Simulation summary

r²SCAN run on Pb2Te3 [No. 15] (remark: doubtful: it includes the strain energy of another functional's geometry) finished: formation energy per atom = -0.31 eV per atom
DFT-LDA run on SrPb3 [No. 221] (remark: doubtful) finished: D(E) averaged from about 0.2 eV below to about 0.2 eV above EF = 0.398 states/eV per atom, average band velocity magnitude at EF = 4.695 10⁵ m/s
HSE run on chalcopyrite ZnSnP2 [I-42d], +2% biaxial strain in the (110) plane finished: lattice parameter a = 5.692 angstrom, lattice constant c = 11.57 angstrom, mass per unit volume = 4.363 g cm⁻³, mean nearest-neighbour (NN) spacing = 2.440 angstrom, shortest P–neighbor distance in the first coordination shell = 2.412 angstrom, maximum distance from P to its first-shell neighbors = 2.542 angstrom; vs measured: unstrained ZnSnP2 (I-42d): a = 5.651 Å; unstrained ZnSnP2 (chalcopyrite, I-42d): density 4.53 g/cm³ (from lattice constants)
r2SCAN+D3(BJ) run on Y2SSe2 [No. 160] finished: incompressibility = 33 GPa
GGA-PBEsol run on VWAl [No. 156] finished: D(E) averaged from about 0.2 eV below to about 0.2 eV above EF = 0.474 states/eV per atom, average band velocity magnitude at EF = 3.847 10⁵ m/s
DFT-LDA run on magnesium orthostannate [No. 12], -0.75% uniaxial deformation along [100] finished: electron band mass = 0.29 m₀
SevenNet-0 (machine-learned potential) run on Au2CuSn [No. 160] finished: incompressibility = 89 GPa
PET-OMat-S (machine-learned potential) run on Pb3Hg2S4Se [No. 160] finished: lowest optical phonon frequency at Γ (imaginary shown as negative) = -115.1 cm-1